Computed values

* Sr2PtAl (No. 160), +1% uniaxial strain along [11-20]: MACE-MPA-0 (machine-learned potential) energy relative to the unstrained cell 0.321 meV/atom, uniaxial stress, positive in tension 0.306 GPa
* InS (Pnnm), -1% biaxial strain in the (100) plane: PET-OMat-S (machine-learned potential) energy relative to the unstrained cell 0.746 meV/atom, mean in-plane stress, positive in tension -0.467 GPa
* CdIn4P4Se (R3m), +2.4% shear strain between [1-100] and [11-20]: vdW-DF energy relative to the unstrained cell 1.423 meV/atom, shear stress 0.661 GPa
* CsCu2BiCl6 (No. 148), -3% uniaxial strain along [0001], other dimensions held: SevenNet-0 (machine-learned potential) energy relative to the unstrained cell 1.477 meV/atom, uniaxial stress, positive in tension -0.474 GPa
* SnSi2 (I-4m2), +2% biaxial strain in the (001) plane, other dimensions held: PET-OMat-S (machine-learned potential) energy relative to the unstrained cell 8.744 meV/atom, mean in-plane stress, positive in tension 2.671 GPa
* Au3In (Pmmn), +1.5% biaxial strain in the (001) plane: r²SCAN (remark: doubtful) energy relative to the unstrained cell 3.252 meV/atom
* rhombohedral Bi2Te3 (R-3m), +3% uniaxial strain along [11-20], other dimensions held: r2SCAN+D3(BJ) energy relative to the unstrained cell 6.459 meV/atom, uniaxial stress, positive in tension 1.929 GPa
* Mg3Zn2O5 (No. 166), +1.6% biaxial strain in the (0001) plane, other dimensions held: GAM energy relative to the unstrained cell 4.963 meV/atom, mean in-plane stress, positive in tension 5.496 GPa
* wurtzite CdS (P63mc), +3% uniaxial strain along [0001]: r²SCAN energy relative to the unstrained cell 4.412 meV/atom, uniaxial stress, positive in tension 2.029 GPa
* AlB2N3 (No. 115), +1% biaxial strain in the (001) plane: GGA-PBEsol energy relative to the unstrained cell 2.648 meV/atom, mean in-plane stress, positive in tension 6.046 GPa
* delafossite CuGaO2 (R-3m), +1% biaxial strain in the (10-10) plane, other dimensions held: GGA-PBEsol energy relative to the unstrained cell 3.161 meV/atom, mean in-plane stress, positive in tension 4.531 GPa
* Si (Ia-3), +5.4% shear strain between [001] and [110]: DFT-LDA energy relative to the unstrained cell 10.48 meV/atom, shear stress 3.278 GPa